{"formula": "a-Nb2O5", "case": "reaction Nb-O + CH3OH → Nb-OCH3 + H-O of one molecule with one Nb-O bond, one 1.8-Å bond, selected as giving a low product energy, whose attacked Nb carries 5 O and whose leaving O carries 2 Nb set at 142° to the bond, molecule beside it prior to reaction", "xc": "r2SCAN+rVV10", "remark": "a learned potential made the glass; other bonds change too", "Bader effective charge of the Nb being attacked [e]": 2.86, "AIM charge on the departing oxygen atom [e]": -1.11, "Bader charge q of the O from the incoming molecule [e]": -1.25, "QTAIM charge of the transferred H atom [e]": 0.67}